Calculated properties

crystal; symmetry; case; theory; remark; result
interfacial diffusion of W at the Mo(110)/β-Si3N4(0001) coincidence interface; -; domain-matched at 15:2 surface unit cells, 19.5° twist, Si3N4 carrying strains of 3.6% and 1.5%; r2SCAN meta-GGA; "this method missed its lab check; an idealized interface"; "total activation energy for diffusion along [-111] 4.08 eV; total activation energy for diffusion along [1-12] 4.08 eV; activation energy in the easiest direction minus the bulk value -0.63 eV; minimum Qgb plus segregation energy, relative to lattice diffusion -0.65 eV"
CH3CH2OH* → CH3CHOH* + H* on Cp-precovered Ru(0001) (1.9 Cp/nm²); -; simulation cell of 1.59 nm² in the surface plane; rev-vdW-DF2; not checked against measurements; reaction energy with each species adsorbed separately -0.12 eV
thermally driven ALD of Ir on Ir(211) with iridium 2,4-pentanedionate, Ir(C5H7O2)3, followed by O2; -; doses: 10 Pa for 2 s then 100 Pa for 10 s, with 5 s purges, acac: acetylacetonate; a mean-field microkinetic model on rev-vdW-DF2 (worse than guessing on published processes); "this model missed its lab check; every site acts as a step edge in the model; the model has no sink for the precursor's carbon, so any that stays limits growth; crowding rests on a rough rule; self-limited growth"; "net GPC (Ir, 200 °C) 0.67 atoms/nm²; net GPC (Ir, 300 °C) 1.3 atoms/nm²"
4H-silicon carbide; P63mc, #186; F–Ga defect pair (F_i–Ga_Si), 4H polytype, charge -1, spin 1/2, on the hexagonal site of Si, about C1 symmetry, nucleus: Si with 4 C at 1.83 to 1.89 Å, 1.83 Å from the atom with the most spin, mean of 2 alike; r2SCAN on HSE06 geometries; "this charge is never the stable one; the isotropic part lacks core polarization"; "isotropic hyperfine interaction with the ²⁹Si nucleus 28.8 MHz; anisotropic ²⁹Si hyperfine constant b (A∥ = a + 2b) -0.86 MHz"
ZrSiO4 in non-crystalline form; -; reaction Zr-O + NH3 → Zr-NH2 + H-O of one molecule with one Zr-O bond, lowest-lying among such bonds considered; r2SCAN+rVV10; "this method missed its lab check on reaction energies; a learned potential made the glass; the search is unsure in glasses with a metal; the attacked bond doesn't fully break"; ΔEr with respect to the isolated gas molecule and the empty glass host (exothermic if < 0) -0.77 eV
nonpolar layered hexagonal Al0.67Sc0.33N with its layers held flat and hafnium substituting for 4.17% of the cations and carbon for 4.17% of the anions; -; relaxed lattice parameters and positions (zero stress), one Al30Sc16Hf2C2N46 SQS, no configurational averaging; HSE06 on r2SCAN+rVV10 geometries; not checked against measurements; "valence-band maximum relative to that of the wurtzite phase, aligned at the anions 0.80 eV; conduction band minimum relative to that of the wurtzite phase, anion-aligned -0.62 eV"
transition state of the gas-phase ligand exchange WOF4 + SiH3N(CH3)2 → WO(N(CH3)2)F3 + SiH3F; -; singlet pathway; ωB97X-V; -; "absolute value of the imaginary frequency 213 cm-1; Hirshfeld group charge Q of the atoms originating from the first reactant -0.07 e"
Ti-site co-substituted BaTiO3 perovskite (1 Sc + 1 Nb, 8-f.u. cell); -; lowest-energy configuration found, zero stress, space group Cm, pseudocubic axes with a ≤ b ≤ c; r2SCAN+rVV10; "not checked against measurements; includes local shifts around the defects"; "site-averaged Ti polar displacement δa 0.080 Å; site-averaged Ti polar displacement δb 0.080 Å; polar displacement parallel to c averaged over titanium sites 0.144 Å"
gaseous CH2FBr; -; name: bromofluoromethane; G0W0@ωB97X-D3(BJ)//ωB97X-D3(BJ); -; "BE of occupied level 1 (levels counted from the highest, degeneracies grouped) 11.0 eV; BE of occupied level 2 (levels counted from the highest, degeneracies grouped) 11.2 eV; BE of occupied level 3 (levels counted from the highest, degeneracies grouped) 13.1 eV; BE of occupied level 4 (levels counted from the highest, degeneracies grouped) 14.3 eV; BE of occupied level 5 (levels counted from the highest, degeneracies grouped) 16.9 eV; BE of occupied level 6 (levels counted from the highest, degeneracies grouped) 18.2 eV"
BF3 adsorbed on bare monoclinic HfO2(001); -; coverage 0.95 per nm², reacted: split into BF2 (on Hf and O) and F (on Hf), 1 B-F bond opened; HSE06-D3//r2SCAN+rVV10; "not checked against measurements; the surface is metastable, as it has a lower form; other products may be lower"; reactive adsorption energy relative to the gas-phase molecule (negative = exothermic) -4.30 eV
intermediate in the aqueous cleavage of the Si-O bond of SiH(SiH3)2-OH (a cluster model of silicon) by acid hydrolysis with H3O⁺; -; "3 further explicit waters, etchant at 1 mol/L, associative path; at this point: adduct"; B3LYP-D4/C-PCM; -; length of the Si–O bond to the leaving group 2.213 Å
bare InP(110) surface; -; etch step Cl2(g) → Cl (on 1 In and 1 P) + Cl (on 1 In), with the surface's In-P parted (Cl2 breaking its Cl-Cl bond), lateral cell area of 1.47 nm²; r2SCAN+rVV10; -; "qTS(In) of the reacting atom (Bader) 1.01 e; qTS(P) of the reacting atom (Bader) -0.73 e"
aqueous conversion of [Bi(C2O4)(OH)(H2O)3] (pentagonal pyramidal, singlet, ligand bound by 2 carboxyl O) to [Bi(C2O4)(OH)(H2O)2] (square pyramidal, singlet, ligand bound by 2 carboxyl O); -; "balanced by liquid water; ligand, in any protonation state: oxalate"; PBE0-D3(BJ)/SMD//B3LYP-D4 with no outer waters; not checked against measurements; ΔG° at 25 °C -6.0 kJ mol⁻¹
reactant complex (RC) for the ligand-exchange reaction SiHI2CH3 + Al(CH3)3 → SiI2(CH3)2 + AlH(CH3)2 in the gas phase; -; spin-zero state; ωB97X-D3(BJ); -; "Si–H separation for the bond that undergoes scission in the reaction 1.47 Å; Mayer bond order of the reaction's scissile Si–H bond 0.94; Al–C separation for the bond that undergoes scission in the reaction 1.97 Å; Mayer bond order of the reaction's scissile Al–C bond 1.03; r(Si–C) for the bond made in the reaction 3.71 Å; Si–C Mayer BO (bond made in the reaction) 0.00"
a-SiO2 with OH coverage of 4.1 nm⁻²; -; "C atom (in C4H12N2Zr; bonded to 3 H and N; one of 4 alike) of the adsorbed product of the step O-H* + O-Zr(NMe2)3* → (O)2Zr(NMe2)2* + HNMe2 (earlier: Zr(NMe2)4 binds at O-H and loses NMe2 as HNMe2), adsorbed at an areal density of 0.69/nm²"; HSE06 ΔSCF on r2SCAN+rVV10 geometries; "not checked against measurements; one small patch, and a learned potential made the glass; the surface is metastable, as it has a lower form; the product may have lower forms"; C 1s core-level binding-energy shift relative to C bonded to 3 H and N in gaseous Zr(NMe2)4, averaged over 8 such atoms 0.27 eV
β-Si3N4(0001) covered with NH2 (6.0 nm⁻²) and NH (6.0 nm⁻²); -; band of the Si-N stretch of NH2 bonded to Si (3 modes per cell) at the reacting site after the step N-H* + HfBr4 → N-HfBr3* + HBr, lateral cell size 1.5 nm²; DFT (PBEsol); "not checked against measurements; the product may have lower forms; less sure, as it couples to atoms that were held; rough, from few k-points"; IR band intensity per simulation cell (sum over both field directions parallel to the surface) 290 km/mol
[Fe(C2O4)(OH)(H2O)3]⁻ anion in water; -; "octahedral, quintet, ligand bound by 2 carboxyl O; ligand, in any protonation state: oxalate"; B3LYP-D4/C-PCM with 12 explicit outer waters; -; "average distance from iron to the coordinated carboxyl oxygen 2.163 Å; Fe–O(H) bond length (avg.) 2.014 Å; mean iron–oxygen distance for inner-sphere water ligands 2.234 Å; nHB donated to outer-shell waters 7; number of hydrogen bonds donated to the solute by outer-shell water molecules 7"
AlH2F/Ni2Al3(10-11) (Al-terminated); -; -; optB88-vdW//rev-vdW-DF2; the same calculation in rev-vdW-DF2 missed its lab check; "energy of adsorption (negative = exothermic) -2.33 eV; formation energy E_f with respect to solid aluminum and gaseous HF and H2 -3.00 eV"
theta-aluminium oxide; -; N–Ga defect pair (N_O–Ga_Al), ground-state structure at each charge state q; DD-r2SCAN; not checked against measurements; "relaxation volume (charge state +1, electron reservoir at the VBM) 6.0 Å3; relaxation volume (charge state +1, electron reservoir at the CBM) 13.2 Å3; dE_f/dε_∥ ((001) biaxial strain, tension positive, charge state +1, EF = E_VBM) -276 meV/%; formation energy strain slope, uniaxial tension ∥ [100], q = +1, EF − E_VBM = 0 -153 meV/%"
SiH2Cl adsorbed on Si-terminated Mo3Si(110) precovered with 5.9 I per nm²; -; 1.35 nm² cell; rev-vdW-DF2; -; "shortest Si_ads–Si_surf distance 2.30 Å; nearest surface Mo distance from adsorbate Si 2.75 Å; nearest surface Mo distance from adsorbate H 1.86 Å; longest Si–H bond in the adsorbed species 1.62 Å; Si–Cl bond length in the adsorbate 2.07 Å"
the gas-phase ligand exchange Rh(CH2CHCH2)3 + TiCl4 → Rh(CH2CHCH2)2Cl + Ti(CH2CHCH2)Cl3; -; -; r2SCAN-D4//ωB97X-D3(BJ); not checked against measurements; 298 K reaction enthalpy 87.0 kJ mol⁻¹
Si-H bond of Si(OH)3-H broken by aqueous OH⁻ in the presence of N(CH3)4⁺; -; associative route in 1 M pre-associated etchant with 3 extra explicit solvent waters; ωB97M-V/SMD//B3LYP-D4; this method missed its lab check; "Gibbs free energy of association of the separated reactants into the reactant complex at 25 °C -19.2 kJ mol⁻¹; relative Gibbs energy of TS1 (Si-O formation, 25 °C, separated reactants taken as zero) 28.9 kJ mol⁻¹; Gibbs free energy of the intermediate (adduct) relative to the separated reactants at 25 °C 4.3 kJ mol⁻¹; ΔG(TS2, Si–H cleavage + H transfer) vs. separated reactants at 25 °C 32.2 kJ mol⁻¹; relative free energy of the product complex (PC) at 25 °C, with the sum of the isolated reactants set to zero -100.1 kJ mol⁻¹"
ruthenium monosilicide; Pm-3m, #221; Zn interstitial defect (Zn_i); RPBE on r2SCAN geometries; "not checked against measurements; it pushes an atom of Si off its site"; heat of solution of Zn from bulk zinc 6.08 eV
tungsten disilicide; I4/mmm, #139; at stoichiometry; PBEsol + transition-state theory with r2SCAN vibrations; "the same calculation in r2SCAN missed its lab check on diffusion in compounds; may not be converged with the cell's size; a lower path may exist"; "Ea(Si, ∥ c, 300 °C) for net transport, non-tracer 3.20 eV; log10 D_Si (cm²/s) at 100 °C, ∥ c, net transport, not tracer -44.0; log10 D_Si (cm²/s) at 300 °C, ∥ c, net transport, not tracer -28.9; log10 D_Si (cm²/s) at 400 °C, ∥ c, net transport, not tracer -24.7"